First-principles data

Ta7Pt (I4/mmm, #139), -1.5% uniaxial strain along [100], other dimensions held
functional: PBEsol
density of states within about 0.2 eV of the Fermi energy: 0.664 states/eV per atom
strain energy: 4.341 meV/atom
uniaxial stress (tension positive): -5.436 GPa

Hf2Ta2CN3 (P4mm, #99)
functional: PBEsol
density of states within about 0.2 eV of the Fermi energy: 0.318 states/eV per atom
Hill shear modulus: 174.4 GPa
polycrystalline Young's modulus (Hill): 440.0 GPa
C11: 545.3 GPa
C12: 279.4 GPa
C13: 125.6 GPa

Sn2Ge5C (R3m, #160)
functional: r2SCAN
density of states within about 0.2 eV of the Fermi energy: 0.225 states/eV per atom
C11: 73.06 GPa
C12: 35.18 GPa
C13: 6.91 GPa
C33: 68.87 GPa
C44: 0.46 GPa

PdNiSi2 (Pmn2_1, #31)
functional: optB86b-vdW
density of states within about 0.2 eV of the Fermi energy: 0.300 states/eV per atom

Sc3SnTe2 (Immm)
functional: HSE06
density of states within about 0.2 eV of the Fermi energy: 0.306 states/eV per atom
Hill shear modulus: 39.80 GPa
polycrystalline Young's modulus (Hill): 99.63 GPa
Poisson's ratio from the Hill-averaged bulk and shear moduli: 0.252
polycrystalline longitudinal sound velocity: 4.644 km/s
transverse sound velocity vt of the polycrystalline aggregate: 2.675 km/s

Hf2Zr2As (P-3m1)
functional: BLYP
density of states within about 0.2 eV of the Fermi energy: 0.907 states/eV per atom

TiCu2 (Fd-3m, #227)
functional: LDA
density of states within about 0.2 eV of the Fermi energy: 1.420 states/eV per atom
spin polarisation of the electronic states near the Fermi level: 41.23 %

MoPt2-type CrNi2
functional: r2SCAN+rVV10
density of states within about 0.2 eV of the Fermi energy: 0.882 states/eV per atom
mean Fermi velocity ⟨vF⟩: 3.005 10⁵ m/s

La2Cu2GeSn (P3m1, #156), on the lattice of Y2Cu2GeSn
functional: LDA
density of states within about 0.2 eV of the Fermi energy: 0.165 states/eV per atom

BaMgAl (I4/mmm)
functional: optB88-vdW
density of states within about 0.2 eV of the Fermi energy: 0.726 states/eV per atom

SrAs2 (P2_1/m, #11)
functional: LDA
density of states within about 0.2 eV of the Fermi energy: 0.147 states/eV per atom

ScLaZnIn (F-43m, #216)
functional: r2SCAN
density of states within about 0.2 eV of the Fermi energy: 0.795 states/eV per atom
mean Fermi velocity ⟨vF⟩: 3.208 10⁵ m/s
direction-averaged Drude plasma frequency: 3.280 eV
product of resistivity and electron mean free path, averaged over directions: 18.14 10⁻¹⁶ Ω m²

Ti3Zn2Ga (P4/mmm, #123), +1.5% biaxial strain in the (001) plane
functional: WC+SOC
density of states within about 0.2 eV of the Fermi energy: 0.978 states/eV per atom

ordered Ga0.25In0.75As (P2/m, #10)
functional: LDA
density of states within about 0.2 eV of the Fermi energy: 0.401 states/eV per atom

Sr2Pt2Sn (Immm, #71)
functional: PBEsol
density of states within about 0.2 eV of the Fermi energy: 0.532 states/eV per atom
Hill shear modulus: 33.25 GPa
polycrystalline Young's modulus (Hill): 87.19 GPa
direction-averaged Drude plasma frequency: 4.018 eV
product of resistivity and electron mean free path, averaged over directions: 18.42 10⁻¹⁶ Ω m²
Poisson's ratio from the Hill-averaged bulk and shear moduli: 0.311

Mg2RuSn (P6_3/mmc, #194), on the lattice of Mg2RuGa
functional: HSE06
density of states within about 0.2 eV of the Fermi energy: 0.481 states/eV per atom

Sr2NiAl2Ga (P-6m2, #187), on the lattice of Sr2PdAl2Ga
functional: OFR2
density of states within about 0.2 eV of the Fermi energy: 0.732 states/eV per atom

ZrGaAl (P4/nmm)
functional: r2SCAN
density of states within about 0.2 eV of the Fermi energy: 0.388 states/eV per atom
direction-averaged Drude plasma frequency: 3.595 eV
bare in-plane plasma frequency ωp,ab: 3.423 eV
c-axis Drude plasma frequency: 3.918 eV
product of resistivity and electron mean free path, averaged over directions: 18.52 10⁻¹⁶ Ω m²
ρλ perpendicular to the c-axis: 20.07 10⁻¹⁶ Ω m²

Cu4ZnGe2 (P4/mmm)
functional: HSE03+SOC
density of states within about 0.2 eV of the Fermi energy: 0.228 states/eV per atom

Y4ZnSi3 (P4/mmm, #123), on the lattice of Y4ZnGa3
functional: rSCAN
density of states within about 0.2 eV of the Fermi energy: 0.721 states/eV per atom

ZnCuAl (Ama2, #40), on the lattice of AuCuAl
functional: r2SCAN
density of states within about 0.2 eV of the Fermi energy: 0.192 states/eV per atom
direction-averaged Drude plasma frequency: 4.981 eV
product of resistivity and electron mean free path, averaged over directions: 18.72 10⁻¹⁶ Ω m²

Mo3Ni (Pm-3n, #223)
functional: HSE06
density of states within about 0.2 eV of the Fermi energy: 0.759 states/eV per atom
Hill shear modulus: 114.4 GPa
polycrystalline Young's modulus (Hill): 301.4 GPa
C11: 524.5 GPa
C12: 151.6 GPa
C44: 81.54 GPa

C54 TiSi2 (Fddd), -2.4% biaxial strain in the (001) plane
functional: HSE06
density of states within about 0.2 eV of the Fermi energy: 0.287 states/eV per atom
strain energy: 18.25 meV/atom
mean biaxial stress (tension positive): -9.552 GPa

TiCr5Ga2 (P-4m2, #115)
functional: SCAN
density of states within about 0.2 eV of the Fermi energy: 0.676 states/eV per atom

LaSi2Al2 (I4/mmm, #139), on the lattice of LaGa2Al2
functional: PBEsol
density of states within about 0.2 eV of the Fermi energy: 0.574 states/eV per atom
direction-averaged Drude plasma frequency: 5.433 eV
bare in-plane plasma frequency ωp,ab: 4.666 eV
c-axis Drude plasma frequency: 6.709 eV
product of resistivity and electron mean free path, averaged over directions: 11.42 10⁻¹⁶ Ω m²
ρλ perpendicular to the c-axis: 15.05 10⁻¹⁶ Ω m²

Au2ZnGa2 (P-3m1, #164), on the lattice of Pt2ZnGa2
functional: optB88-vdW
density of states within about 0.2 eV of the Fermi energy: 0.271 states/eV per atom

W2CGe (R3m, #160)
functional: r2SCAN
density of states within about 0.2 eV of the Fermi energy: 0.493 states/eV per atom
mean Fermi velocity ⟨vF⟩: 5.420 10⁵ m/s
direction-averaged Drude plasma frequency: 5.932 eV
bare in-plane plasma frequency ωp,ab: 6.053 eV
c-axis Drude plasma frequency: 5.681 eV
product of resistivity and electron mean free path, averaged over directions: 9.049 10⁻¹⁶ Ω m²

RuCoPbO6 (P312, #149), at 6 GPa
functional: r2SCAN
density of states within about 0.2 eV of the Fermi energy: 0.332 states/eV per atom
spin polarisation of the electronic states near the Fermi level: -13.12 %
maximum local spin moment: 1.560 Bohr magnetons

RuRh3 (P6_3/mmc, #194)
functional: PBEsol
density of states within about 0.2 eV of the Fermi energy: 1.372 states/eV per atom

TiMoS3Se (P3m1, #156), +2.25% uniaxial strain along [11-20], other dimensions held
functional: LDA
density of states within about 0.2 eV of the Fermi energy: 0.402 states/eV per atom

K (Im-3m, #229)
functional: HISS
density of states within about 0.2 eV of the Fermi energy: 0.668 states/eV per atom
mean Fermi velocity ⟨vF⟩: 9.440 10⁵ m/s

TaRu2 (Cmmm, #65)
functional: HSE06
density of states within about 0.2 eV of the Fermi energy: 0.699 states/eV per atom